DFT results

formula & case & functional & remark & spin moment integrated in the departing fragment's atomic spheres at 108.02 fs [μ_B] & spin moment integrated in the departing fragment's atomic spheres at 136.25 fs [μ_B] & spin moment integrated in the departing fragment's atomic spheres at 163.72 fs [μ_B] & spin moment integrated in the departing fragment's atomic spheres at 194.13 fs [μ_B] & spin moment integrated in the departing fragment's atomic spheres at 233.54 fs [μ_B] \\
\hline
a-HfO$_{2}$ with each replaced O exchanged for 2 F, 0.8 per nm², starting from the bare surface & recoil ejection of HfF from the surface, single trajectory, E$_{recoil}$ = 20.49 eV, HfF with its bridging ligands kicked collectively along the outward normal, 5 Hf–O + 1 F–Hf bonds to the surface, Hf depth 1.08 Å below the top atom, cell area 1.19 nm², 0 K, leaving fragment = kicked atoms + ligands still attached − any lost & r2SCAN molecular dynamics & a learned potential made the glass & 0.00 & 0.00 & 0.00 & 0.00 & 0.00 \\